Simulation summary

According to LAK on r²SCAN geometries, niobium-doped P6₃mc ZnO with 2.08% substitution on the zinc sublattice (8.8×10²⁰ dopant atoms/cm³) (periodic array of neutral dopants, at the undoped r2SCAN lattice, site symmetry m, no spin-orbit coupling) (remark: the same calculation in HSE06 missed its lab check; another form is close in energy, and other methods may prefer it) has a theoretical bandgap shift of the undoped host with the same number of added electrons and a uniform compensating background of -0.015 eV, a shift of the absorption edge to higher energy in the dopant-free host with the same number of extra electrons in jellium of 1.605 eV, a m*_opt (undoped host + jellium, same electron concentration) of 0.519 m_e and an unscreened plasma frequency of the undoped host with the same number of electrons in a jellium background of 2.16 eV.
At the HSE06 on r²SCAN geometries level, tin-doped InAs (F-43m) with a dopant concentration of 5.6×10²⁰ atoms/cm³ (3.12% of the indium replaced) (ordered neutral dopants, r2SCAN+rVV10 lattice parameters of the pristine host, spin-orbit coupling neglected) (remark: this method missed its lab check) shows a theoretical bandgap shift of the undoped host with the same number of added electrons and a uniform compensating background of -0.036 eV.
According to TASK on r²SCAN geometries, cadmium-doped GaAs (F-43m) with a dopant concentration of 8.1×10²⁰ atoms/cm³ (3.7% of the gallium replaced) (neutral dopants in a periodic supercell, undoped r2SCAN lattice parameters, without SOC) (remark: the same calculation in HSE06 missed its lab check) has a theoretical bandgap shift of the undoped host with the same number of holes and a uniform compensating background of 0.009 eV, an absorption-edge blueshift for the pristine host with as many holes and a uniform compensating background of 0.473 eV, a conductivity effective mass of the undoped host with an equal hole concentration in jellium of 0.406 m_e and an unscreened plasma energy of the undoped host at the same hole concentration with a jellium background of 1.66 eV.
At the TASK on r²SCAN geometries level, indium-doped SiGe (F-43m) with a dopant concentration of 2.2×10²⁰ atoms/cm³ (0.926% of the silicon replaced) (non-SOC calculation, ordered alloy host at its undoped r2SCAN lattice constants, periodic neutral impurity array) (remark: the same calculation in HSE06 missed its lab check) shows a theoretical bandgap shift of the undoped host with the same number of holes and a uniform compensating background of 0.005 eV, a conductivity effective mass of the undoped host with an equal hole concentration in jellium of 0.264 m_e and an unscreened plasma energy of the undoped host at the same hole concentration with a jellium background of 1.06 eV.
According to HSE06 on r²SCAN geometries, carbon-doped InP (F-43m) with a dopant concentration of 7.3×10²⁰ atoms/cm³ (3.7% of the phosphorus replaced) (ordered neutral dopants, r2SCAN+rVV10 lattice parameters of the pristine host, spin-orbit coupling neglected) (remark: this method missed its lab check) has a theoretical bandgap shift of the undoped host with the same number of holes and a uniform compensating background of -0.012 eV, an absorption-edge blueshift for the pristine host with as many holes and a uniform compensating background of 0.377 eV, a conductivity effective mass of the undoped host with an equal hole concentration in jellium of 0.496 m_e and an unscreened plasma energy of the undoped host at the same hole concentration with a jellium background of 1.42 eV.
According to TASK on r²SCAN geometries, 4H-SiC (P63mc) with Sb on 2.08% of the Si sites (1.0×10²¹ cm⁻³) (periodic array of neutral dopants, site beside 4 C (hexagonal), at the undoped r2SCAN lattice, site symmetry 3m, no spin-orbit coupling) (remark: the same calculation in HSE06 missed its lab check; another form is close in energy, and other methods may prefer it) has a theoretical bandgap shift of the undoped host with the same number of added electrons and a uniform compensating background of -0.026 eV, a m*_opt (undoped host + jellium, same electron concentration) of 0.417 m_e and an unscreened plasma frequency of the undoped host with the same number of electrons in a jellium background of 1.83 eV.
At the r2SCAN meta-GGA level, aluminum-doped SiGe (F-43m) with a dopant concentration of 7.3×10²⁰ atoms/cm³ (3.12% of the silicon replaced) (non-SOC calculation, ordered alloy host at its undoped r2SCAN lattice constants, periodic neutral impurity array) (remark: the same calculation in HSE06 missed its lab check) shows a theoretical bandgap shift of the undoped host with the same number of holes and a uniform compensating background of 0.016 eV, a conductivity effective mass of the undoped host with an equal hole concentration in jellium of 0.318 m_e and an unscreened plasma energy of the undoped host at the same hole concentration with a jellium background of 1.78 eV.
At the LAK on r²SCAN geometries level, InGaZnO4 (R3m) with Ge on 11.1% of the In sites (1.4×10²¹ cm⁻³) (crystal with Ga and Zn in separate layers, periodic array of neutral dopants, at the undoped r2SCAN lattice, no spin-orbit coupling) (remark: the same calculation in HSE06 missed its lab check) shows a theoretical bandgap shift of the undoped host with the same number of added electrons and a uniform compensating background of 0.017 eV, a shift of the absorption edge to higher energy in the dopant-free host with the same number of extra electrons in jellium of 1.343 eV, a m*_opt (undoped host + jellium, same electron concentration) of 0.465 m_e and an unscreened plasma frequency of the undoped host with the same number of electrons in a jellium background of 2.01 eV.